Computed values

r2SCAN+rVV10 gives a N2NbZr(11-20) slab (P-6m2) (4.6 Å film) an electron work function of 3.9 eV.
PBE+D3(BJ) predicts that an atomically thin sheet of Nb2PdS3Se3 (Cm) (1 layer) has a cleaving energy of 0.5 J m-2.
DFT-PBEsol gives a (010) film of Y3Sc2InN6 (about 7 Å thick ({110} on the underlying tetragonal axes)) an E_vac − E_VBM of 3.4 eV.
DFT-PBEsol gives the neutral aluminum self-interstitial (Al_i) in Al6GaSb7 (I-4m2) (28-atom cell) (remark: doubtful) a net spin magnetic moment per cell of 0.361 μ_B and a largest local magnetic moment (spin contribution) of 0.037 μ_B.
DFT-PBE gives a C54 titanium disilicide(001) slab (6.4 Å film) an electron work function of 3.8 eV. When TiSi2 (Fddd) is measured, the work function is 3.95 eV.
PW91 predicts that the neutral tin vacancy (V_Sn) in AsBr2RbSn2 (P-6m2) (24-atom cell, from the pure elements) (remark: doubtful: it includes the strain energy of another functional's geometry) has an E_form of 0.0 eV.
MACE-MPA-0+D3(BJ) (machine-learned potential) predicts that a neutral Sn vacancy (8-fold site) in Sn2GeSiO8 (I-4) (24-atom cell, from the pure elements) has an E_form of 11.2 eV.
r2SCAN+rVV10 gives a Cu3Ni2(100) slab (C2/m) (10.8 Å film) an electronic DOS in a window of about ±0.2 eV centered on the Fermi energy of 1.035 states/eV per atom.
DFT-PBEsol gives a rock-salt calcium sulphide(001) slab (8.5 Å film) a surface energy σ of 0.5 J m-2.
HSE03 gives an ordered In0.5Al0.5P(010) slab (Pmc21) (13.8 Å film) a CBM depth below vacuum of 3.7 eV.
PET-OMAD-S (machine-learned potential) predicts that neutral antisite scandium on the tantalum sublattice (Sc_Ta) in B4ScTa (Pmmm) (24-atom cell, from the pure elements) has an E_form of -0.4 eV.
DFT-PBE predicts that InGa3As2Sb2 (Fmm2) has an average bond length from Ga to its 4 closest atoms of 2.603 Å.
PBE+D3(BJ) predicts that an Al2Cu3(001) slab (C2/m) (4.2 Å film) (remark: doubtful: it includes the strain energy of another functional's geometry) has a surface energy σ of 2.1 J m-2.
SevenNet-l3i5 (machine-learned potential) gives the neutral oxygen vacancy (V_O) (next to 1 La, 2 Lu and 1 Y) in La2LuO6Y (Pm) (30-atom cell, from the pure elements) an E_form of 6.6 eV.
DFT-PBEsol gives bismuth substituting for tin (Bi_Sn) in ordered Sn0.5Ge0.5O2 (I-4m2) (1 in 5) (remark: doubtful: the moment doesn't fit the electron count, so bands are partly filled on this k-mesh) a theoretical largest spacing between adjacent energy levels near the Fermi level of 0.791 eV and a theoretical gap between the highest occupied and lowest unoccupied levels of 0.000 eV.
r2SCAN+D3(BJ) predicts that ordered Al0.5In0.25Ga0.25Te0.375Se0.625 (Pm) has an average bond length from Al to its 4 closest atoms of 2.528 Å.